Within DFT-PBEsol, scandium tantalum oxide (Sc₃TaO₇) (space group No. 20) is found to have an electron effective mass of 1.51 m_e.
intermetallic MnFePdNi (space group No. 99) (+1.12% shear strain between [100] and [001]) was studied in DFT-PBEsol, where its avg. NN distance rNN equals 2.513 angstrom, its minimum first-shell coordination distance d_min of Ni equals 2.462 angstrom and its d_max from Ni to its first coordination shell equals 2.670 angstrom.
In₃GaPAs₃ (space group No. 25) (-1.5% uniaxial strain along [100]) was studied in DFT-PBEsol, where its d_max from Ga to its first coordination shell equals 2.490 angstrom and its average transverse strain equals 0.405 %.
ordered Hf₀.₇₅Zr₀.₂₅O₂ (space group No. 115) (-1.2% biaxial strain in the (001) plane) was studied in DFT-PBE (remark: doubtful), where its hole effective mass (harmonic mean over directions) equals 1.226 m_e.